[HISS] Pd5Ag in C2/m, +2% biaxial strain in the (001) plane, other dimensions held: calculated electronic band gap = 0.00 eV
[HSE06+D3] Kr in Fm-3m, at a pressure of 4 GPa: calculated electronic band gap = 9.01 eV; vs lab value: Kr (solid) at ambient pressure: band gap = 11.6 eV (between occupied and unoccupied single-particle bands)
[PBEsol] Sr2TiRuO6 in I4/mmm: calculated electronic band gap = 0.00 eV
[HSE06] intermetallic HfTi₂Zn₃ in P4/mmm: calculated electronic band gap = 0.00 eV